PW91 run on Sn2Ge3SiN8 (Cm), +2.4% uniaxial strain along [001] finished: calculated band gap = 0.90 eV
r2SCAN+rVV10 run on Ti3Ni3Al2 (Pm), +2% biaxial strain in the (001) plane, other dimensions held finished: calculated band gap = 0.00 eV
r2SCAN+D3(BJ) run on Al2PAs (P3m1) finished: calculated band gap = 1.96 eV
HSEsol run on Cd2MnZnTe4 (Cm) finished: calculated band gap = 1.44 eV